Simulation summary

Calculations on CaAg2Ge2 (P4/nmm) with DFT-r2SCAN yield an interband ε2 (3 eV) of 9.5 and an interband ε2 (5 eV) of 5.6.

Calculations on intermetallic Zr₃Ni₂RhAl₃ (P-62m) with DFT-r2SCAN yield an interband ε2 (0.5 eV) of 57, an interband ε2 (0.75 eV) of 27, an interband ε2 (1 eV) of 22, an interband ε2 (1.25 eV) of 22, an interband ε2 (1.5 eV) of 24 and an interband ε2 (2 eV) of 27.

Calculations on the scandium iron germanide Sc₂Fe₃Ge (P6₃/mmc) with DFT-r2SCAN yield an interband ε2 (0.5 eV) of 37, an interband ε2 (0.75 eV) of 52, an interband ε2 (1 eV) of 47, an interband ε2 (1.25 eV) of 37, an interband ε2 (1.5 eV) of 32 and an interband ε2 (2 eV) of 23.

With DFT-r2SCAN, we obtain for Ni₂LaGeP (P4/nmm) an interband ε2 (3 eV) of 11 and an interband ε2 (5 eV) of 9.3.